Relaxed structures from a DFT study of a vacancy of Al at the 180° domain wall on (21-30) in wurtzite AlN

They can include metastable forms and reference structures, such as a clean host or a free molecule. Learned potentials proposed many of the starting structures, and made any amorphous part.

The defect with the wall at one place (Al161N162, charge -3), relaxed in r2SCAN+rVV10:
323
Lattice="14.9181 0 0 0 8.2116 0 -0.0002 2.931 27.5021" pbc="T T T"
N 2.639 0.243 0.376
N 7.61 0.243 0.375
N 12.584 0.244 0.374
Al 4.553 0.255 0.385
Al 9.524 0.255 0.382
Al 14.499 0.257 0.383
N 0.152 1.988 0.713
Al 2.067 1.974 0.722
N 5.123 1.988 0.716
Al 7.037 1.973 0.72
N 10.095 1.988 0.712
Al 12.011 1.974 0.718
N 2.634 5.529 1.397
Al 4.553 5.532 1.411
N 7.605 5.529 1.395
Al 9.525 5.532 1.406
N 12.579 5.53 1.392
Al 14.499 5.534 1.407
N 0.164 7.283 1.708
Al 2.051 7.276 1.709
N 5.136 7.282 1.712
Al 7.022 7.275 1.707
N 10.108 7.282 1.707
Al 11.996 7.276 1.704
N 2.647 2.592 2.389
Al 4.537 2.59 2.393
N 7.619 2.592 2.387
Al 9.51 2.59 2.387
N 12.592 2.593 2.383
Al 14.484 2.592 2.388
N 0.162 4.346 2.719
N 5.133 4.344 2.729
Al 7.024 4.349 2.728
N 10.106 4.344 2.721
Al 11.998 4.35 2.723
Al 2.053 4.35 2.731
N 2.643 7.869 3.399
Al 4.538 7.871 3.417
N 7.614 7.868 3.397
Al 9.511 7.87 3.41
N 12.587 7.869 3.392
Al 14.485 7.873 3.412
N 0.157 1.418 3.733
N 5.129 1.417 3.741
N 10.102 1.416 3.732
Al 12.001 1.415 3.747
Al 2.054 1.415 3.755
Al 7.026 1.415 3.751
N 2.644 4.933 4.417
Al 4.539 4.933 4.436
N 7.615 4.933 4.413
Al 9.512 4.933 4.425
N 12.588 4.935 4.405
Al 14.486 4.936 4.423
N 0.157 6.695 4.744
N 10.102 6.693 4.745
Al 2.055 6.694 4.769
N 5.13 6.693 4.754
Al 7.028 6.694 4.764
Al 12.003 6.694 4.76
N 2.644 2.001 5.433
N 7.617 2 5.429
Al 9.516 2 5.44
N 12.589 2.002 5.422
Al 14.489 2.003 5.444
Al 4.54 2.001 5.451
N 0.159 3.762 5.746
Al 2.054 3.762 5.791
N 5.132 3.76 5.771
Al 7.028 3.76 5.784
N 10.103 3.759 5.755
Al 12.001 3.761 5.774
N 2.646 7.281 6.446
N 7.62 7.28 6.441
N 12.59 7.28 6.435
Al 4.54 7.279 6.469
Al 9.518 7.28 6.457
Al 14.49 7.283 6.461
N 0.158 0.829 6.775
Al 2.052 0.829 6.812
N 5.133 0.826 6.787
Al 7.03 0.827 6.803
N 10.108 0.826 6.773
Al 12.009 0.828 6.798
N 12.588 4.348 7.441
N 2.65 4.346 7.463
Al 4.541 4.344 7.489
N 7.623 4.346 7.455
Al 9.521 4.345 7.467
Al 14.488 4.348 7.459
N 0.16 6.101 7.778
Al 2.055 6.104 7.826
N 5.138 6.104 7.801
Al 7.033 6.104 7.816
N 10.107 6.102 7.785
Al 12.007 6.103 7.81
N 2.648 1.415 8.484
Al 4.54 1.413 8.505
N 7.63 1.412 8.473
Al 9.53 1.413 8.49
N 12.594 1.413 8.467
Al 14.501 1.419 8.51
N 0.157 3.188 8.764
N 5.147 3.169 8.815
Al 7.038 3.171 8.832
N 10.112 3.174 8.79
Al 12.016 3.175 8.828
Al 2.044 3.175 8.858
N 2.657 6.693 9.493
Al 4.545 6.691 9.52
N 7.632 6.691 9.485
Al 9.531 6.686 9.503
N 12.59 6.683 9.479
Al 14.494 6.676 9.507
N 0.158 8.413 9.797
N 5.15 8.449 9.83
Al 7.041 8.45 9.847
N 10.115 8.439 9.811
Al 12.02 8.445 9.845
Al 2.045 8.455 9.871
Al 14.504 3.744 10.543
N 2.687 3.765 10.511
Al 4.561 3.755 10.538
N 7.632 3.764 10.498
Al 9.53 3.757 10.508
N 12.592 3.766 10.488
N 0.172 5.518 10.832
N 5.16 5.519 10.849
N 10.111 5.518 10.842
Al 2.063 5.508 10.874
Al 7.048 5.517 10.86
Al 12.02 5.511 10.866
N 2.686 9.024 11.534
Al 4.56 9.039 11.549
N 7.635 9.024 11.521
Al 9.534 9.034 11.523
N 12.592 9.024 11.511
Al 14.505 9.066 11.543
N 0.222 2.517 11.652
N 10.096 2.562 11.786
Al 2 2.58 11.891
N 5.185 2.582 11.872
Al 7.094 2.588 11.895
Al 12.039 2.582 11.873
N 2.683 6.094 12.542
N 7.637 6.104 12.538
N 12.592 6.11 12.534
Al 4.56 6.095 12.562
Al 9.537 6.114 12.555
Al 14.512 6.081 12.579
N 0.164 7.874 12.861
Al 2.05 7.851 12.887
N 5.164 7.858 12.886
Al 7.049 7.857 12.885
N 10.115 7.877 12.879
Al 12.027 7.866 12.883
N 2.674 3.158 13.565
Al 4.549 3.166 13.563
N 7.725 3.162 13.565
Al 9.783 3.166 13.563
N 12.159 3.159 13.566
Al 1.989 4.9 13.892
N 5.182 4.919 13.905
Al 7.092 4.9 13.895
Al 12.038 4.919 13.897
N 10.094 5.001 13.922
N 0.203 5.088 13.936
N 2.678 8.436 14.575
Al 4.549 8.449 14.579
N 7.64 8.437 14.579
Al 9.534 8.435 14.592
N 12.593 8.428 14.583
Al 14.506 8.449 14.588
Al 1.992 1.991 14.908
N 5.185 1.989 14.913
Al 7.087 2.001 14.9
Al 12.029 1.984 14.919
N 10.095 1.94 14.986
N 0.22 1.833 15.098
N 2.677 5.512 15.607
Al 4.544 5.517 15.587
N 7.638 5.514 15.612
Al 9.525 5.524 15.605
N 12.587 5.506 15.62
Al 14.492 5.482 15.565
Al 2.024 7.252 15.871
N 5.143 7.263 15.91
Al 7.051 7.259 15.894
N 10.097 7.262 15.939
Al 12.035 7.255 15.904
N 0.117 7.229 15.959
N 2.685 2.615 16.591
Al 4.571 2.614 16.566
N 7.613 2.595 16.613
Al 9.532 2.599 16.6
N 12.566 2.586 16.627
Al 14.498 2.589 16.561
Al 2.055 4.324 16.898
N 5.149 4.344 16.935
Al 7.051 4.329 16.92
Al 12.017 4.318 16.916
N 0.147 4.322 16.96
N 10.091 4.335 16.953
Al 0.243 7.898 17.669
N 2.167 7.876 17.684
Al 5.222 7.874 17.67
N 7.139 7.861 17.695
Al 10.204 7.879 17.687
N 12.106 7.866 17.709
Al 2.737 9.607 17.992
N 4.666 9.606 18.027
Al 7.706 9.593 18.023
Al 12.689 9.597 18.034
N 9.614 9.601 18.059
N 14.575 9.607 18.088
Al 0.251 4.943 18.695
N 2.173 4.944 18.712
Al 5.221 4.942 18.695
N 7.143 4.941 18.721
Al 10.2 4.941 18.708
N 12.112 4.94 18.724
Al 2.747 6.692 18.985
N 4.64 6.692 19.024
Al 7.729 6.685 19.003
N 9.612 6.69 19.038
Al 12.71 6.684 19.002
N 14.591 6.693 19.039
Al 0.269 10.217 19.697
N 2.164 10.219 19.704
Al 5.236 10.213 19.68
N 7.127 10.215 19.715
Al 10.211 10.213 19.698
N 12.094 10.218 19.728
Al 2.751 3.764 20.012
N 4.646 3.757 20.043
Al 7.724 3.759 20.024
Al 12.702 3.76 20.024
N 9.613 3.756 20.054
N 14.592 3.762 20.059
Al 0.269 7.285 20.705
N 2.167 7.283 20.718
Al 5.235 7.282 20.7
N 7.133 7.28 20.721
Al 10.215 7.282 20.709
N 12.11 7.282 20.726
Al 2.751 9.041 21.038
Al 7.723 9.037 21.047
Al 12.703 9.039 21.05
N 4.65 9.04 21.06
N 9.618 9.037 21.072
N 14.599 9.041 21.079
Al 0.269 4.349 21.726
N 2.167 4.346 21.736
Al 5.238 4.345 21.72
N 7.134 4.345 21.739
Al 10.214 4.345 21.727
N 12.109 4.347 21.742
Al 2.751 6.108 22.052
N 4.651 6.105 22.071
Al 7.723 6.105 22.057
N 9.622 6.105 22.076
Al 12.701 6.107 22.059
N 14.599 6.108 22.078
Al 0.269 9.627 22.749
Al 5.237 9.625 22.74
Al 10.212 9.624 22.746
N 2.168 9.627 22.754
N 7.135 9.626 22.756
N 12.11 9.627 22.76
Al 2.755 3.176 23.073
N 4.652 3.175 23.089
Al 7.726 3.174 23.075
N 9.622 3.174 23.093
Al 12.702 3.175 23.076
N 14.599 3.176 23.095
Al 0.269 6.694 23.756
N 2.167 6.691 23.765
Al 5.239 6.692 23.752
N 7.137 6.689 23.765
Al 10.213 6.692 23.755
N 12.111 6.691 23.768
Al 2.756 8.449 24.091
N 4.652 8.45 24.107
Al 7.727 8.447 24.092
N 9.623 8.449 24.11
Al 12.702 8.448 24.094
N 14.599 8.451 24.113
Al 0.27 3.76 24.779
N 2.162 3.764 24.779
Al 5.241 3.758 24.777
N 7.132 3.763 24.779
Al 10.214 3.758 24.778
N 12.105 3.764 24.78
Al 2.757 5.518 25.114
N 4.647 5.515 25.116
Al 7.728 5.517 25.115
N 9.619 5.515 25.117
Al 12.703 5.517 25.115
N 14.594 5.516 25.119
Al 0.273 9.044 25.801
N 2.16 9.037 25.794
Al 5.243 9.043 25.798
N 7.129 9.037 25.794
Al 10.216 9.043 25.799
N 12.102 9.038 25.795
Al 2.741 10.787 26.097
N 4.661 10.79 26.11
Al 7.712 10.786 26.096
N 9.632 10.79 26.108
Al 12.687 10.787 26.096
N 14.607 10.791 26.11
Al 0.257 6.135 26.785
N 2.172 6.12 26.79
Al 5.227 6.134 26.785
N 7.142 6.119 26.789
Al 10.2 6.134 26.783
N 12.115 6.121 26.788
Al 2.742 7.853 27.123
N 4.656 7.865 27.13
Al 7.712 7.851 27.122
N 9.626 7.864 27.128
Al 12.687 7.852 27.121
N 14.602 7.865 27.128

The defect with the wall at one place (Al161N162, charge -3), relaxed in r2SCAN+rVV10:
323
Lattice="14.9181 0 0 0 8.2116 0 -0.0002 2.931 27.5021" pbc="T T T"
N 2.639 0.242 0.372
N 7.612 0.24 0.374
N 12.582 0.24 0.373
Al 4.554 0.255 0.382
Al 9.526 0.254 0.383
Al 14.497 0.255 0.379
N 0.15 1.987 0.71
Al 2.065 1.972 0.716
N 5.125 1.987 0.713
Al 7.04 1.971 0.719
N 10.095 1.987 0.715
Al 12.01 1.971 0.719
N 2.633 5.528 1.392
Al 4.553 5.531 1.408
N 7.605 5.526 1.395
Al 9.525 5.53 1.411
N 12.575 5.526 1.394
Al 14.496 5.532 1.403
N 0.161 7.281 1.705
Al 2.049 7.274 1.702
N 5.136 7.281 1.709
Al 7.022 7.273 1.706
N 10.107 7.28 1.712
Al 11.993 7.273 1.706
N 2.645 2.592 2.382
Al 4.536 2.59 2.387
N 7.617 2.59 2.387
Al 9.508 2.588 2.392
N 12.588 2.59 2.386
Al 14.479 2.59 2.383
N 0.157 4.343 2.716
Al 2.05 4.348 2.723
N 5.132 4.343 2.724
Al 7.023 4.347 2.728
N 10.102 4.342 2.731
Al 11.993 4.347 2.728
N 2.638 7.868 3.392
Al 4.535 7.87 3.412
N 7.611 7.866 3.397
Al 9.508 7.868 3.417
N 12.582 7.866 3.397
Al 14.479 7.87 3.406
N 0.151 1.415 3.726
Al 2.049 1.414 3.744
N 5.125 1.416 3.734
Al 7.023 1.412 3.75
N 10.096 1.415 3.741
Al 11.993 1.413 3.751
N 2.639 4.933 4.408
Al 4.535 4.932 4.429
N 7.611 4.931 4.414
Al 9.507 4.93 4.439
N 12.579 4.931 4.416
Al 14.477 4.934 4.418
N 0.149 6.692 4.739
N 5.125 6.692 4.747
Al 2.049 6.693 4.758
Al 7.024 6.692 4.764
N 10.095 6.691 4.756
Al 11.993 6.692 4.767
N 2.638 2.001 5.421
Al 4.536 2 5.442
N 7.611 1.997 5.427
N 12.58 1.999 5.43
Al 14.478 1.999 5.432
Al 9.508 1.997 5.453
N 0.15 3.757 5.74
Al 2.048 3.76 5.777
N 5.124 3.758 5.763
Al 7.021 3.756 5.782
N 10.093 3.756 5.777
Al 11.989 3.757 5.79
N 2.638 7.28 6.434
N 7.612 7.278 6.443
N 12.578 7.278 6.447
Al 4.537 7.279 6.462
Al 9.509 7.276 6.473
Al 14.478 7.28 6.452
N 0.149 0.826 6.76
Al 2.045 0.827 6.789
N 5.125 0.828 6.776
Al 7.021 0.827 6.801
N 10.095 0.826 6.792
Al 11.992 0.828 6.807
N 2.639 4.348 7.449
Al 14.477 4.344 7.443
Al 4.533 4.345 7.479
N 7.607 4.335 7.455
Al 9.507 4.335 7.501
N 12.578 4.339 7.465
N 0.149 6.093 7.767
Al 2.044 6.102 7.804
N 5.129 6.101 7.788
Al 7.023 6.094 7.81
N 10.094 6.099 7.806
Al 11.989 6.099 7.822
N 2.641 1.415 8.457
Al 4.53 1.416 8.498
N 7.615 1.419 8.473
Al 9.51 1.411 8.521
N 12.592 1.415 8.477
Al 14.484 1.415 8.484
N 0.169 3.174 8.744
Al 2.055 3.17 8.831
N 5.096 3.174 8.813
Al 6.99 3.173 8.841
N 10.107 3.164 8.838
Al 11.998 3.166 8.869
N 2.653 6.692 9.468
Al 4.532 6.69 9.511
N 7.621 6.681 9.479
Al 9.51 6.686 9.538
N 12.588 6.682 9.495
Al 14.477 6.678 9.49
N 0.15 8.404 9.737
Al 2.069 8.443 9.809
N 5.12 8.433 9.783
Al 7.044 8.425 9.81
N 10.106 8.436 9.822
Al 12.024 8.443 9.839
Al 14.526 3.807 10.437
N 2.581 3.746 10.525
N 7.598 3.8 10.458
N 12.629 3.768 10.507
Al 4.495 3.736 10.571
Al 9.474 3.755 10.551
N 0.17 5.531 10.797
Al 2.076 5.521 10.835
N 5.089 5.516 10.827
Al 7.007 5.504 10.83
N 10.095 5.494 10.832
Al 12.013 5.485 10.855
Al 0.202 8.959 11.543
N 2.132 9.037 11.559
Al 5.238 9.05 11.581
N 7.174 8.962 11.56
Al 10.187 9.093 11.619
N 12.15 9.073 11.594
N 14.813 2.543 11.727
N 5.18 2.63 11.827
Al 7.346 2.595 11.924
N 9.537 2.563 11.948
Al 12.883 2.566 11.991
Al 1.869 2.666 11.983
Al 0.25 6.089 12.639
N 2.187 6.133 12.586
Al 5.214 6.135 12.62
N 7.142 6.104 12.6
Al 10.197 6.102 12.628
N 12.094 6.103 12.607
Al 7.746 7.847 12.908
Al 12.695 7.841 12.927
Al 2.744 7.895 12.899
N 4.637 7.892 12.912
N 9.629 7.857 12.926
N 14.569 7.857 12.898
N 2.601 3.163 13.542
Al 5.032 3.18 13.589
Al 10.209 3.161 13.573
N 12.117 3.162 13.593
N 7.068 3.196 13.685
Al 2.747 4.928 13.917
Al 7.696 4.91 13.942
N 9.599 4.921 13.948
Al 12.771 4.913 13.932
N 4.661 5.004 13.962
N 14.564 5.061 13.959
N 2.163 8.436 14.608
N 7.141 8.441 14.612
N 12.092 8.434 14.618
Al 0.25 8.452 14.62
Al 5.239 8.456 14.617
Al 10.217 8.454 14.62
Al 2.733 1.999 14.921
Al 7.706 2.009 14.943
Al 12.762 1.991 14.95
N 4.66 1.961 15.009
N 9.612 1.995 14.963
N 14.551 1.856 15.092
Al 0.267 5.475 15.588
N 2.178 5.51 15.641
Al 5.242 5.527 15.634
Al 10.214 5.51 15.623
N 12.091 5.507 15.645
N 7.138 5.528 15.659
Al 2.741 7.271 15.948
Al 12.73 7.261 15.946
N 14.614 7.235 16.006
N 4.651 7.281 15.988
Al 7.725 7.28 15.963
N 9.617 7.274 15.981
Al 0.265 2.564 16.602
Al 5.243 2.578 16.645
Al 10.213 2.583 16.633
N 2.174 2.582 16.659
N 7.141 2.581 16.678
N 12.089 2.589 16.664
Al 2.752 4.336 16.962
N 4.659 4.342 17.001
Al 7.723 4.342 16.979
N 9.614 4.342 16.999
Al 12.71 4.336 16.964
N 14.599 4.326 17.007
Al 0.269 7.87 17.645
Al 10.227 7.863 17.648
N 2.174 7.865 17.675
Al 5.234 7.87 17.656
N 7.135 7.866 17.679
N 12.118 7.863 17.668
Al 2.752 9.626 17.986
N 4.654 9.623 18.031
Al 7.731 9.621 17.999
N 9.624 9.617 18.015
Al 12.724 9.626 17.974
N 14.611 9.62 18.055
Al 0.273 4.926 18.657
N 2.174 4.93 18.69
Al 5.24 4.931 18.671
N 7.139 4.933 18.697
Al 10.222 4.929 18.663
N 12.115 4.932 18.69
Al 2.754 6.69 19.002
N 4.655 6.69 19.033
Al 7.731 6.691 19.006
N 9.628 6.689 19.026
Al 12.714 6.69 18.998
N 14.607 6.686 19.036
Al 0.278 10.212 19.697
N 2.177 10.212 19.715
Al 5.243 10.211 19.694
N 7.142 10.21 19.715
Al 10.225 10.208 19.681
N 12.117 10.209 19.704
Al 2.759 3.759 20.022
N 4.658 3.759 20.049
Al 7.733 3.758 20.025
N 9.629 3.756 20.042
Al 12.711 3.756 20.017
N 14.606 3.761 20.052
Al 0.274 7.279 20.701
N 2.174 7.278 20.723
Al 5.245 7.278 20.703
N 7.144 7.278 20.722
Al 10.223 7.277 20.697
N 12.118 7.278 20.718
Al 2.761 9.037 21.043
Al 7.734 9.037 21.044
Al 12.71 9.038 21.036
N 4.659 9.035 21.068
N 9.631 9.036 21.059
N 14.606 9.036 21.074
Al 0.274 4.347 21.72
N 2.173 4.347 21.738
Al 5.246 4.345 21.721
N 7.144 4.346 21.737
Al 10.222 4.343 21.715
N 12.117 4.345 21.733
Al 2.76 6.105 22.058
N 4.659 6.104 22.076
Al 7.734 6.104 22.058
N 9.631 6.103 22.071
Al 12.707 6.104 22.053
N 14.604 6.105 22.077
Al 0.274 9.624 22.745
Al 5.246 9.623 22.743
Al 10.22 9.623 22.737
N 2.173 9.624 22.757
N 7.145 9.624 22.755
N 12.117 9.624 22.751
Al 2.761 3.173 23.073
N 4.659 3.173 23.091
Al 7.735 3.172 23.073
N 9.631 3.173 23.087
Al 12.707 3.173 23.069
N 14.604 3.174 23.091
Al 0.273 6.692 23.753
N 2.171 6.689 23.766
Al 5.246 6.691 23.754
N 7.144 6.688 23.765
Al 10.219 6.69 23.75
N 12.116 6.688 23.763
Al 2.761 8.447 24.092
N 4.658 8.448 24.109
Al 7.734 8.446 24.091
N 9.63 8.448 24.105
Al 12.706 8.447 24.088
N 14.603 8.449 24.11
Al 0.273 3.758 24.776
N 2.165 3.762 24.777
Al 5.246 3.757 24.776
N 7.138 3.761 24.777
Al 10.219 3.756 24.774
N 12.11 3.761 24.775
Al 2.76 5.516 25.113
N 4.652 5.514 25.117
Al 7.734 5.515 25.114
N 9.624 5.514 25.115
Al 12.705 5.515 25.112
N 14.596 5.514 25.116
Al 0.273 9.043 25.798
N 2.161 9.036 25.794
Al 5.248 9.042 25.799
N 7.135 9.035 25.794
Al 10.219 9.042 25.797
N 12.105 9.035 25.791
Al 2.744 10.785 26.094
N 4.664 10.789 26.108
Al 7.717 10.785 26.095
N 9.637 10.789 26.108
Al 12.688 10.785 26.093
N 14.608 10.789 26.107
Al 0.256 6.134 26.781
N 2.172 6.119 26.787
Al 5.231 6.133 26.784
N 7.146 6.117 26.788
Al 10.202 6.132 26.783
N 12.117 6.117 26.787
Al 7.716 7.85 27.122
Al 12.686 7.85 27.119
Al 2.743 7.851 27.12
N 4.658 7.863 27.129
N 9.631 7.864 27.13
N 14.6 7.864 27.127

The defect with the wall at one place (Al161N162, charge -3), relaxed in r2SCAN+rVV10:
323
Lattice="14.9181 0 0 0 8.2116 0 -0.0002 2.931 27.5021" pbc="T T T"
N 2.638 0.242 0.372
N 7.609 0.24 0.373
N 12.582 0.242 0.374
Al 4.553 0.255 0.382
Al 9.524 0.255 0.383
Al 14.497 0.257 0.383
N 0.15 1.988 0.713
Al 2.065 1.972 0.719
N 5.122 1.988 0.714
Al 7.038 1.972 0.72
N 10.093 1.988 0.715
Al 12.009 1.972 0.72
N 2.631 5.528 1.393
Al 4.551 5.532 1.408
N 7.602 5.527 1.394
Al 9.522 5.531 1.409
N 12.574 5.528 1.394
Al 14.495 5.534 1.407
N 0.16 7.282 1.708
Al 2.047 7.275 1.705
N 5.133 7.282 1.71
Al 7.02 7.274 1.706
N 10.104 7.281 1.712
Al 11.991 7.275 1.706
N 2.642 2.592 2.386
Al 4.533 2.59 2.389
N 7.614 2.59 2.387
Al 9.505 2.589 2.391
N 12.586 2.592 2.387
Al 14.478 2.592 2.388
N 0.155 4.345 2.72
Al 2.047 4.349 2.726
N 5.129 4.344 2.726
Al 7.02 4.348 2.728
N 10.099 4.344 2.727
Al 11.991 4.349 2.727
N 2.635 7.869 3.395
Al 4.532 7.87 3.414
N 7.608 7.867 3.397
Al 9.504 7.87 3.416
N 12.579 7.868 3.397
Al 14.476 7.872 3.41
N 0.148 1.418 3.733
N 5.122 1.417 3.738
N 10.093 1.416 3.74
Al 2.046 1.415 3.75
Al 7.019 1.413 3.752
Al 11.991 1.415 3.752
N 2.635 4.934 4.411
Al 4.53 4.933 4.431
N 7.606 4.931 4.415
Al 9.502 4.932 4.434
N 12.577 4.934 4.412
Al 14.474 4.936 4.422
N 0.145 6.695 4.744
Al 2.045 6.694 4.763
N 5.12 6.693 4.75
Al 7.019 6.692 4.765
N 10.091 6.692 4.754
Al 11.99 6.694 4.766
N 2.633 2.002 5.428
Al 4.53 2.001 5.447
N 7.606 1.999 5.431
Al 9.503 1.999 5.45
N 12.576 2.001 5.429
Al 14.475 2.003 5.442
N 0.145 3.762 5.747
Al 2.042 3.762 5.782
N 5.12 3.759 5.765
Al 7.017 3.759 5.786
N 10.089 3.759 5.769
Al 11.986 3.761 5.783
N 2.632 7.282 6.439
N 7.605 7.278 6.443
N 12.574 7.28 6.444
Al 4.529 7.279 6.464
Al 9.503 7.278 6.469
Al 14.473 7.284 6.457
N 0.142 0.829 6.774
Al 2.039 0.829 6.803
N 5.119 0.826 6.782
Al 7.017 0.826 6.805
N 10.091 0.826 6.786
Al 11.99 0.828 6.807
N 2.634 4.349 7.453
Al 4.527 4.345 7.48
N 7.606 4.343 7.459
Al 9.503 4.343 7.488
N 12.569 4.348 7.454
Al 14.469 4.35 7.457
N 0.144 6.104 7.775
Al 2.041 6.106 7.815
N 5.12 6.104 7.794
Al 7.017 6.102 7.818
N 10.087 6.103 7.804
Al 11.985 6.104 7.823
N 2.63 1.416 8.473
Al 4.526 1.414 8.5
N 7.61 1.411 8.476
Al 9.508 1.411 8.508
N 12.574 1.413 8.48
Al 14.479 1.421 8.503
N 0.139 3.187 8.761
Al 2.027 3.175 8.838
N 5.124 3.171 8.804
Al 7.018 3.17 8.842
N 10.09 3.173 8.82
Al 11.991 3.175 8.843
N 2.636 6.699 9.482
Al 4.527 6.692 9.514
N 7.604 6.684 9.487
Al 9.504 6.682 9.531
N 12.572 6.682 9.495
Al 14.473 6.688 9.492
N 0.139 8.426 9.798
N 5.125 8.447 9.823
Al 7.019 8.445 9.85
N 10.093 8.442 9.836
Al 11.995 8.446 9.859
Al 2.026 8.457 9.852
N 2.641 3.763 10.491
Al 4.516 3.755 10.523
N 7.602 3.758 10.511
N 12.59 3.762 10.505
Al 14.497 3.751 10.527
Al 9.5 3.75 10.555
N 0.168 5.528 10.812
Al 2.055 5.508 10.849
N 5.097 5.518 10.85
Al 6.992 5.512 10.869
N 10.102 5.509 10.865
Al 11.997 5.5 10.888
N 2.645 9.026 11.52
Al 4.516 9.039 11.541
N 7.612 9.033 11.518
N 12.594 9.02 11.53
Al 14.495 9.089 11.541
Al 9.506 9.042 11.563
N 0.184 2.551 11.69
N 5.107 2.57 11.824
N 10.123 2.563 11.833
Al 1.981 2.582 11.888
Al 7.003 2.576 11.897
Al 12.049 2.575 11.881
N 7.6 6.142 12.492
N 12.637 6.087 12.535
Al 14.533 6.176 12.497
N 2.587 6.074 12.562
Al 4.511 6.085 12.599
Al 9.485 6.109 12.573
N 0.157 7.898 12.843
N 10.108 7.847 12.864
Al 12.033 7.82 12.869
Al 2.056 7.852 12.857
N 5.092 7.858 12.861
Al 7.013 7.85 12.852
N 2.657 3.199 13.524
Al 4.64 3.22 13.55
N 7.378 3.103 13.567
Al 10.108 3.204 13.626
N 12.093 3.179 13.642
Al 1.875 4.842 13.855
Al 12.883 4.824 13.947
Al 7.375 4.89 13.914
N 5.166 4.954 13.879
N 14.839 5.061 13.947
N 9.589 4.935 13.974
N 2.169 8.441 14.634
N 7.141 8.433 14.643
N 12.13 8.444 14.635
Al 0.235 8.495 14.644
Al 5.217 8.465 14.641
Al 10.23 8.455 14.645
Al 2.701 1.986 14.941
Al 7.747 1.98 14.917
Al 12.778 1.993 14.924
N 4.623 1.971 14.985
N 9.641 1.965 14.989
N 14.577 1.915 15.087
N 2.126 5.501 15.641
Al 5.269 5.518 15.612
Al 10.247 5.502 15.578
N 12.175 5.5 15.613
Al 0.226 5.547 15.703
N 7.157 5.534 15.704
Al 2.746 7.247 15.929
N 4.637 7.262 15.974
Al 7.758 7.264 15.953
N 9.653 7.263 15.983
Al 12.721 7.278 15.951
N 14.595 7.284 16.02
Al 0.256 2.576 16.629
Al 5.256 2.588 16.612
N 7.152 2.583 16.649
Al 10.24 2.576 16.64
N 2.162 2.588 16.662
N 12.116 2.581 16.668
Al 2.756 4.339 16.947
N 4.652 4.342 16.98
Al 7.764 4.338 16.965
N 9.66 4.34 16.994
Al 12.701 4.33 16.982
N 14.588 4.339 17.035
Al 5.247 7.861 17.639
Al 0.277 7.887 17.666
N 2.178 7.86 17.665
N 7.148 7.865 17.67
Al 10.23 7.861 17.654
N 12.122 7.86 17.677
Al 2.762 9.623 17.977
N 4.664 9.622 18.005
Al 7.736 9.623 17.981
N 9.632 9.616 18.019
Al 12.725 9.624 17.985
N 14.613 9.628 18.067
Al 5.254 4.926 18.65
Al 0.28 4.931 18.683
N 2.179 4.93 18.684
N 7.153 4.924 18.689
Al 10.227 4.929 18.666
N 12.12 4.935 18.7
Al 2.764 6.689 18.997
N 4.665 6.686 19.021
Al 7.736 6.686 18.997
N 9.633 6.687 19.029
Al 12.717 6.692 19.007
N 14.613 6.692 19.042
Al 0.285 10.215 19.708
N 2.185 10.21 19.708
Al 5.251 10.208 19.675
N 7.148 10.208 19.703
Al 10.226 10.207 19.684
N 12.121 10.21 19.711
Al 2.769 3.759 20.015
N 4.666 3.758 20.036
Al 7.738 3.755 20.02
N 9.635 3.755 20.044
Al 12.712 3.756 20.025
N 14.61 3.761 20.062
Al 0.281 7.281 20.709
N 2.18 7.278 20.719
Al 5.252 7.275 20.694
N 7.149 7.275 20.717
Al 10.224 7.276 20.7
N 12.122 7.279 20.724
Al 2.769 9.037 21.039
Al 7.737 9.035 21.036
Al 12.713 9.038 21.043
N 4.666 9.035 21.056
N 9.634 9.035 21.061
N 14.611 9.037 21.079
Al 0.281 4.348 21.729
N 2.179 4.346 21.733
Al 5.252 4.343 21.712
N 7.149 4.343 21.733
Al 10.224 4.343 21.718
N 12.121 4.346 21.738
Al 2.766 6.104 22.055
N 4.664 6.103 22.07
Al 7.737 6.102 22.054
N 9.634 6.103 22.073
Al 12.711 6.104 22.059
N 14.609 6.106 22.081
Al 0.278 9.624 22.75
Al 5.25 9.622 22.735
N 7.148 9.622 22.75
Al 10.221 9.622 22.739
N 2.178 9.624 22.753
N 12.12 9.624 22.755
Al 2.766 3.173 23.071
N 4.662 3.172 23.085
Al 7.737 3.171 23.07
N 9.633 3.172 23.088
Al 12.71 3.173 23.074
N 14.607 3.174 23.095
Al 5.249 6.69 23.75
Al 0.276 6.693 23.757
N 2.175 6.689 23.764
N 7.146 6.687 23.762
Al 10.221 6.69 23.752
N 12.118 6.689 23.766
Al 2.765 8.447 24.09
N 4.661 8.448 24.104
Al 7.735 8.445 24.088
N 9.632 8.448 24.106
Al 12.708 8.447 24.092
N 14.605 8.45 24.113
Al 0.275 3.758 24.78
N 2.168 3.762 24.775
Al 5.248 3.756 24.773
N 7.139 3.76 24.775
Al 10.22 3.756 24.776
N 12.111 3.762 24.778
Al 2.763 5.515 25.113
N 4.654 5.514 25.114
Al 7.734 5.514 25.113
N 9.625 5.514 25.116
Al 12.707 5.515 25.115
N 14.598 5.515 25.118
Al 0.275 9.044 25.801
N 2.163 9.036 25.792
Al 5.248 9.042 25.796
N 7.135 9.035 25.791
Al 10.219 9.042 25.798
N 12.106 9.036 25.793
Al 2.745 10.785 26.094
N 4.665 10.789 26.107
Al 7.716 10.785 26.094
N 9.636 10.789 26.109
Al 12.689 10.785 26.096
N 14.609 10.79 26.11
Al 0.257 6.135 26.785
N 2.173 6.118 26.788
Al 5.23 6.133 26.783
N 7.145 6.117 26.787
Al 10.201 6.133 26.784
N 12.116 6.118 26.789
Al 7.714 7.85 27.12
Al 2.743 7.851 27.12
N 4.658 7.864 27.128
N 9.629 7.864 27.129
Al 12.686 7.85 27.121
N 14.601 7.864 27.129
